DFT results

Calculations on SnPbSe<sub>2</sub>(11-20) (space group No. 166) (4.3 Å thick film) with HSE06 yield a calculated direct band gap of 1.931 eV.